Ta2As (P4/nmm) | r2SCAN+rVV10 | mass density: 13.82 g/cm3 | E_compound − E_competing phases: 73 meV atom⁻¹ | atomization energy per atom: 7.01 eV per atom | DOS(EF): 0.47 per eV per atom
AgSi2As3 (Cmc21), gap: G0W0, wavelength: 365, period: 100, width: 30, height: 150 | r2SCAN with the gap of G0W0@r2SCAN, with independent particles | 365 nm refractive index (RI) of the film: 3.86 | k (film, λ = 365 nm): 2.10
SnNd2S4 (I-42d), wavelength: 193 | HSE06 with independent particles, at long wavelengths | zero-frequency refractive index n(0) from HSE06 bands in the IPA: 2.93 | Δn(ω→0) (IPA on HSE06 bands): 0.071
PtSiS (R3m), temperature: 300 | Boltzmann equation in PET-MAD, on a structure that the potential relaxed and DFT didn't | wave-like tunneling fraction of κL at 300 K from the Boltzmann transport equation with a machine learning potential: 0.22 % | four-phonon scattering fraction for heat-carrying phonons at 300 K (BTE, MLIP): 8.2 % | mean free path above which phonons carry half of the heat at 300 K (Boltzmann transport, machine-learned potential): 156.7 nm | BTE-calculated a-axis lattice thermal conductivity κL at T = 300 K using a machine learning potential (MLP): 46.04 W/m-K | lattice thermal conductivity along the b axis at 300 K from the Boltzmann transport equation with a machine-learning potential: 46.04 W/m-K | phonon thermal conductivity along the c axis at 300 K from the BTE with an ML potential: 19.61 W/m-K
V3NbO8 (Cm), temperature: 300 | Boltzmann equation in the hybrid HSE06 | mode-averaged relative phonon linewidth ⟨Γ/ω⟩ (HSE06 + BTE, 300 K): 1.98 % | coherence (tunnelling) conductivity normalised to total κL at 300 K (HSE06 + BTE): 5.94 %
TiPtO4 (Cmmm) | r2SCAN+U | mass density: 7.95 g/cm3 | E_compound − E_competing phases: 12 meV atom⁻¹
InMg2B2 (P63/mmc) | DFT-r2SCAN | enthalpy of formation: -0.1 eV per atom
HfScN2 (P4/mmm) | phonons alone in PBEsol, at 300 K, with spin-orbit coupling | electron-phonon resistivity at 300 K (SOC included): 9.20 micro-ohm cm | electron mean free path at 300 K including spin-orbit coupling: 11.9 nm
SiAs2Te4 (R-3m) | HSE06, intrinsic part, bands filled at 300 K | σSH (HSE06): 1 ħ/e S/cm | unconventional spin Hall conductivity (HSE06, spin polarisation along the spin flow): 5 ħ/e S/cm
MoSi2-type FeAl2 (I4/mmm) | DFT-r2SCAN | site magnetic moment (max.): 0.91 Bohr magnetons | magnetization: 0.00 T | absolute spin polarisation at the Fermi level: 0.00 % | energy change from FM to the most stable non-FM ordering: -18 meV per magnetic atom
Ti15ZnMg4N20 (P4/m), (001) slab | DFT-r2SCAN | surface energy per unit area: 1.3 J/m2
LiCu2Al4 (R-3m) | DFT-r2SCAN | total magnetic moment per atom: 0.0 Bohr magnetons per atom
Re2CrMgLi2B6P12 (P31m), (0001) slab, spin polarization neglected | DFT-r2SCAN | surface energy per unit area: 1.0 J/m2
indium nitride (F-43m) | DFT-r2SCAN | mass density: 6.85 g/cm3 | E_compound − E_competing phases: 13 meV atom⁻¹ | atomization energy per atom: 3.68 eV per atom | DOS(EF): 0.00 per eV per atom; vs experiment: density 6.97 g/cm³ (cubic, X-ray); InN (wurtzite, P63mc): cohesive energy 3.99 eV per atom
AuCsSiP2 (Cmme) | DFT-r2SCAN | G: 15 GPa | modulus of elasticity in tension: 38 GPa
Bi8Te (Pnma) | r2SCAN+rVV10 | total magnetic moment per atom: 0.0 Bohr magnetons per atom